Computed values

* Sn2InSbTe5 (Cmc21), sheet, 1 layer: rVV10 average electron effective mass 0.40 mₑ
* Cs2SrSn2Se4 (C2/m), (010) surface, 8.5 Å film: PBEsol+D3 (remark: doubtful: the cells may differ in a second way, such as a distortion that only some of them made, so their differences needn't come from the stated change) EA 2.87 eV
* Ag5Cu4 (I4/mmm): MACE-MPA-0 (machine-learned potential) second-order elastic constant C44 51.12 GPa, isotropic Poisson ratio (VRH) 0.367, longitudinal acoustic velocity (polycrystalline average) 3.714 km/s, transverse wave speed c_T in a polycrystalline solid 1.701 km/s, Debye temperature derived from elastic moduli 229.4 K
* 2H-ScCuO2 (P63/mmc), Cr substituting for Sc, 25% Cr: r²SCAN net magnetic moment of the simulation cell (spin only) 3 Bohr magnetons, highest spin magnetic moment among all atomic sites 2.680 Bohr magnetons
* PbSiGe2 (Amm2): PET-MAD-S 1.6 (machine-learned potential) V/N 26.4 Å^3/atom
* cubic BaFeO3 (Pm-3m), B substituting for O, 1 in 24: r²SCAN average distance from the dopant site to its 2 nearest neighbors 1.382 Å, change in average atomic volume 10.85 %
* MgZrNb2O8 (P2), vanadium replacing zirconium, 1 in 4: PBEsol substitution energy E_sub 3.79 eV
* Pd4Ni5 (I4/mmm): r²SCAN V/N 12.6 Å^3/atom
* Ti2Ni2GaBi (I-42d): HSE06 theoretical electronic band gap 0.66 eV
* Nb3W4 (R3), neutral tungsten vacancy (site 2 of 2), 35-atom cell: optB88-vdW density of electronic states g(E) within roughly 0.4 eV on either side of the Fermi level 0.700 states/eV per atom
* Ba2IrO4 (I4/mmm): PBEsol density of electronic states g(E) within roughly 0.4 eV on either side of the Fermi level 0.479 states/eV per atom
* Y4Al2O(100) surface (I4/mmm), 6.8 Å film: PBEsol theoretical electronic band gap 0.00 eV
* MgCuAs (P3m1), neutral arsenic vacancy (next to 6 Cu and 1 Mg), 54-atom cell: TM (remark: doubtful: the average over energy may be far from the value at the Fermi level itself, and can even change the other way) density of electronic states g(E) within roughly 0.4 eV on either side of the Fermi level 0.142 states/eV per atom
* Ba4Sr4Cu3AgSb4 (P-43m): revPBE0 theoretical electronic band gap 1.07 eV
* La2CoNiO6 (R-3), (11-20) surface, 10.9 Å film: PBEsol density of electronic states g(E) within roughly 0.2 eV on either side of the Fermi level 0.583 states/eV per atom, highest spin magnetic moment among all atomic sites 1.391 Bohr magnetons
* Zn2Pt19Ag15 (Cm), middle pair: r²SCAN density of electronic states g(E) within roughly 0.4 eV on either side of the Fermi level 0.659 states/eV per atom
* Hf2Zr3SSe9 (Cm): r2SCAN+D3(BJ) mean Hf–neighbor distance (6 nearest neighbors) 2.644 Å, mean Zr–neighbor distance (6 nearest neighbors) 2.680 Å
* ScZnSn (Pnma), (001) surface, 12.3 Å film: LDA theoretical electronic band gap 0.00 eV
* Mg3CdZn3O7 (Cm), neutral oxygen vacancy (site 1 of 7), 28-atom cell: r²SCAN mean outward relaxation of the nearest neighbours around the defect -0.174 Å, maximum host-atom displacement Δr_max 0.474 Å
* TiNiP (Pnma), platinum replacing nickel, 1 in 8: HSE06 density of electronic states g(E) within roughly 0.4 eV on either side of the Fermi level 0.412 states/eV per atom
* K2RbAuBr2 (Imm2): AM05 (remark: doubtful: it includes the strain energy of another functional's geometry) ΔH_mix relative to Rb3AuBr2 (Immm) and K3AuBr2 (Immm) 3.043 meV atom⁻¹
* Sc2Au3In (P-3m1), neutral antisite indium on the scandium sublattice (next to 8 Au, 3 In and 3 Sc), 36-atom cell: r2SCAN+SOC density of electronic states g(E) within roughly 0.4 eV on either side of the Fermi level 0.441 states/eV per atom
* SrFeCr2O8 (P-3m1), neutral O vacancy (1-fold site), 36-atom cell: r²SCAN highest spin magnetic moment among all atomic sites 3.752 Bohr magnetons
* HfNiGe (F-43m), neutral nickel vacancy, 24-atom cell, from the pure elements: r²SCAN formation energy 1.69 eV